Calculated properties

crystal	symmetry	case	method	remark	result	experiment
AlTaZr	P6<sub>3</sub>/mmc	-	DFT (PBEsol)	-	mean density of states in a window of roughly ±0.2 eV centred on E<sub>F</sub> 0.415 states/eV per atom; G<sub>VRH</sub> 74.12 GPa; isotropic Young's modulus in the Voigt–Reuss–Hill (VRH) scheme 190.2 GPa; C<sub>11</sub> 252.3 GPa; C<sub>12</sub> 120.5 GPa; C<sub>13</sub> 57.71 GPa	-
H<sub>4</sub>MgRb<sub>2</sub>	I4/mmm	using the Cs<sub>2</sub>MgH<sub>4</sub> cell parameters	hybrid DFT (HSE06)	-	bulk modulus K 6 GPa	-
N<sub>4</sub>V<sub>3</sub>Zr	Cmmm	-	MACE-MPA-0 (machine-learned potential)	without LO-TO splitting	highest Γ-point phonon frequency 542 cm-1	-
Cd<sub>4</sub>Cs<sub>2</sub>KP<sub>4</sub>Rb	C2/m	(010) in-plane biaxial strain of -1%	PET-OMat-S (machine-learned potential)	-	average volume per atom 31.5 Å^3/atom	-
Co<sub>2</sub>CuPt<sub>2</sub>Ru<sub>2</sub>	Pm	-	DFT (PBEsol)	-	computed E<sub>gap</sub> 0.00 eV	-
Br<sub>8</sub>C<sub>10</sub>N<sub>2</sub>	P2<sub>1</sub>/c	under 1 GPa	r2SCAN+D3(BJ)	-	longest center-to-vertex distance in the N coordination polyhedron 1.174 Å; relative change in volume ΔV/V<sub>0</sub> -7.714 %	-
AlCu<sub>10</sub>Pt	P-62m	-	MACE-MPA-0 (machine-learned potential)	without LO-TO splitting	highest Γ-point phonon frequency 275 cm-1	-
SnSi4	I-4m2	-1% biaxial strain in the (001) plane	hybrid DFT (HSE06)	-	computed smallest direct gap 0.872 eV	-
Fe<sub>11</sub>MnPd<sub>2</sub>Pt<sub>2</sub>	Amm2	ε<sub>biax</sub> = -2.4% in the (100) plane, all other strains zero	DFT (PBEsol)	-	mean nearest-neighbour distance 2.480 Å; shortest center-to-vertex distance in the Pd coordination polyhedron 2.490 Å; longest center-to-vertex distance in the Pd coordination polyhedron 2.631 Å	-
Cd<sub>2</sub>S<sub>3</sub>Se<sub>3</sub>Zn<sub>4</sub>	P1	-	DFT (r2SCAN)	-	computed E<sub>gap</sub> 1.75 eV	-
FeHf<sub>2</sub>Re<sub>3</sub>	R-3m	using the Hf<sub>2</sub>Mn<sub>3</sub>Fe cell parameters	DFT (r2SCAN)	-	mean density of states in a window of roughly ±0.2 eV centred on E<sub>F</sub> 0.640 states/eV per atom; spin polarization near the Fermi level -6.61 %; maximum local spin moment 2.231 Bohr magnetons	-
CCl<sub>3</sub>F<sub>3</sub>Ge	C2/m	using the CCl<sub>3</sub>F<sub>3</sub>Si cell parameters	B3PW91	-	computed E<sub>gap</sub> 6.55 eV	-
Rh<sub>7</sub>Sn<sub>3</sub>	C2/m	[010] axis strained uniaxially by -3%	DFT (r2SCAN)	-	mean density of states in a window of roughly ±0.2 eV centred on E<sub>F</sub> 0.585 states/eV per atom; energy difference ΔE with respect to the unstrained lattice 7.843 meV atom⁻¹; longitudinal stress in uniaxial tension (+) or compression (−) -5.184 GPa	-
Rn	P6<sub>3</sub>/mmc	-	vdW-DF3-opt2	-	hole effective mass (harmonic mean over directions) 1.104 m_0; G<sub>VRH</sub> 2.43 GPa; isotropic Young's modulus in the Voigt–Reuss–Hill (VRH) scheme 6.14 GPa; C<sub>11</sub> 7.82 GPa; C<sub>12</sub> 3.19 GPa	-
Ni<sub>2</sub>PdPtSi<sub>4</sub>	P1	P1 site ordering, fraction of unlike pairs = 67%	hybrid DFT (HSE06)	doubtful: it includes the strain energy of another functional's geometry	E<sub>form</sub> -0.62 eV per atom	-
Ag<sub>2</sub>FeSc<sub>6</sub>	Amm2	(010) in-plane biaxial strain of -0.8%	MACE-MPA-0 (machine-learned potential)	-	average volume per atom 20.8 Å^3/atom	-
Ca2ZnS3	P-3m1	-	DFT (PBEsol)	-	crystal density 3.350 g/cm3; mean nearest-neighbour distance 2.683 Å; cell parameter a 3.848 Å; c-axis length 9.343 Å; mean distance between the zinc site and the 6 closest atoms 2.589 Å	-
Ag<sub>2</sub>As<sub>2</sub>BaCa	P-3m1	[11-20] axis strained uniaxially by +1.5%	DFT (PBEsol)	-	average volume per atom 24.2 Å^3/atom	-
IrNi<sub>2</sub>Sn	P4/mmm	-	PET-OMat-S (machine-learned potential)	-	average volume per atom 14.0 Å^3/atom	-
Li<sub>2</sub>SnTe<sub>3</sub>	Imm2	-	DFT (LDA)	-	computed E<sub>gap</sub> 0.36 eV	-
HgLi<sub>2</sub>S<sub>2</sub>SnTe<sub>2</sub>	Ama2	-	PET-OMAD-S+D3(BJ) (machine-learned potential)	-	E<sub>form</sub> -0.53 eV per atom	-
antiperovskite Ca<sub>3</sub>OSn	Pm-3m	(110) in-plane biaxial strain of +0.75%	SevenNet-l3i5 (machine-learned potential)	-	energy difference ΔE with respect to the unstrained lattice 0.888 meV atom⁻¹; average in-plane stress (σ<sub>xx</sub> + σ<sub>yy</sub>)/2 (tensile > 0) 0.825 GPa	-
zincblende gallium nitride	F-43m	[110] axis strained uniaxially by +0.8%	mTASK	-	computed smallest direct gap 2.582 eV	unstrained GaN (cubic, F-43m): band gap 3.23 eV (300 K)
HfSe3	P21/m	+1.5% uniaxial strain along [010], other dimensions held	HSE06+D3	-	computed smallest direct gap 1.462 eV; energy difference ΔE with respect to the unstrained lattice 2.472 meV atom⁻¹; longitudinal stress in uniaxial tension (+) or compression (−) 1.987 GPa	-
S<sub>4</sub>Te<sub>2</sub>Ti<sub>3</sub>	P3m1	-	v2-sregTM	-	mean density of states in a window of roughly ±0.2 eV centred on E<sub>F</sub> 0.388 states/eV per atom	-
CdNi<sub>3</sub>	I4/mmm	using the Ni<sub>3</sub>Ga cell parameters	PET-OMat-S (machine-learned potential)	-	C<sub>44</sub> 130.6 GPa; Poisson's ratio (Hill) 0.376; longitudinal wave velocity of the polycrystalline aggregate 5.975 km s⁻¹; v<sub>t</sub> (polycrystal) 2.667 km s⁻¹; Debye characteristic temperature from elastic data 397.9 K	-
IrAuF6	R-3	-	DFT (PBEsol)	-	total magnetic moment per atom 0.24 μB per atom	-
C<sub>14</sub>H<sub>4</sub>Te<sub>12</sub>	P-1	under 1.5 GPa	r2SCAN+D3(BJ)	-	cell parameter a 6.654 Å; unit-cell edge length b 6.749 Å; c-axis length 13.80 Å; crystal density 4.917 g/cm3; mean nearest-neighbour distance 1.574 Å; shortest center-to-vertex distance in the H coordination polyhedron 1.087 Å	-
wurtzite boron phosphide	-	-	DFT (r2SCAN)	-	hole effective mass (harmonic mean over directions) 0.342 m_0	-
lanthanum vanadite	C2/m	-	DFT (PBEsol)	doubtful: it relaxed to a cell whose proportions differ from the given one's by over 8%	mean density of states in a window of roughly ±0.2 eV centred on E<sub>F</sub> 0.748 states/eV per atom; maximum local spin moment 1.087 Bohr magnetons	LaVO3 (phase not stated): ordered moment 1.3 μB (for V, C-type antiferromagnetic phase, approximate)
Cu<sub>2</sub>ScZn	Fm-3m	-	OFR2	-	mean density of states in a window of roughly ±0.4 eV centred on E<sub>F</sub> 0.539 states/eV per atom	-
CaP<sub>2</sub>Pd<sub>4</sub>Si<sub>2</sub>Y	P4mm	[110] axis strained uniaxially by +1%	PET-OMat-S (machine-learned potential)	-	average volume per atom 17.1 Å^3/atom	-